Simulation summary

1. elementary step *SiH → *H + *Si on Ru(10-15): rev-vdW-DF2 (remark: not checked against measurements) energy change of the surface reaction, each species adsorbed on its own -0.42 eV
2. the reaction Al(CH3)Br2* → Al(CH3)Br* + Br* on Mo(111): r2SCAN+rVV10//rev-vdW-DF2 (remark: this method puts whole depositions too far uphill) energy change of the surface reaction, each species adsorbed on its own -0.38 eV